Simulation summary

Calculations on monoclinic Fe1 Mn3 Pd4 [No. 10] with GGA-PBEsol yield an electronic DOS in a window of about ±0.2 eV centered on the Fermi energy of 0.695 states/eV per atom, a degree of spin polarisation around EF of -54.41 % and a maximum local spin moment of 3.787 Bohr magnetons.
Calculations on monoclinic As1 Cs1 Cu1 [No. 12] with LDA yield an electronic DOS in a window of about ±0.2 eV centered on the Fermi energy of 0.708 states/eV per atom.
With LDA, we obtain for trigonal Mn1 Mo2 S2 Se4 [No. 156] (remark: not the ground state) an electronic DOS in a window of about ±0.2 eV centered on the Fermi energy of 0.297 states/eV per atom, a degree of spin polarisation around EF of 56.98 % and a maximum local spin moment of 1.411 Bohr magnetons.
With OFR2, we obtain for monoclinic Ni1 Te1 Tl1 [No. 12] (cell parameters taken from NiTlSe) an electronic DOS in a window of about ±0.2 eV centered on the Fermi energy of 0.355 states/eV per atom.
Calculations on tetragonal V3 Zn2 [No. 139] with GGA-PBEsol yield an electronic DOS in a window of about ±0.2 eV centered on the Fermi energy of 0.739 states/eV per atom.
Calculations on orthorhombic Mo1 Nb1 [No. 65] with TPSS yield an electronic DOS in a window of about ±0.2 eV centered on the Fermi energy of 0.630 states/eV per atom and a mean magnitude of the group velocity on the Fermi surface of 7.484 10⁵ m/s.
Calculations on hexagonal Al1 B4 Mg1 [No. 191] with HSE12 yield an electronic DOS in a window of about ±0.2 eV centered on the Fermi energy of 0.073 states/eV per atom.
With mBEEF, we obtain for Cu2GeTe3 [Imm2] (at 2 GPa) an electronic DOS in a window of about ±0.2 eV centered on the Fermi energy of 0.144 states/eV per atom.
Calculations on rhombohedral C3 Ge3 Si4 [No. 160] with GGA-PBEsol yield an electronic DOS in a window of about ±0.2 eV centered on the Fermi energy of 0.178 states/eV per atom.
With TM, we obtain for monoclinic Ba2 Sn1 Te5 [No. 8] an electronic DOS in a window of about ±0.2 eV centered on the Fermi energy of 0.079 states/eV per atom.
Calculations on tetragonal Ge2 Ni1 Ru1 Sm1 [No. 119] with HSE (remark: doubtful: the run may have ended in a false, metastable or unconverged electronic or spin state) yield an electronic DOS in a window of about ±0.2 eV centered on the Fermi energy of 0.361 states/eV per atom, a degree of spin polarisation around EF of 33.72 % and a maximum local spin moment of 5.804 Bohr magnetons.
With GGA-PBEsol, we obtain for orthorhombic Au1 La2 Ni2 [No. 65] (-2.4% biaxial strain in (001), no Poisson relaxation) an electronic DOS in a window of about ±0.2 eV centered on the Fermi energy of 0.724 states/eV per atom, an elastic strain energy of 15.92 meV atom⁻¹ and a mean biaxial stress (tension positive) of -5.401 GPa.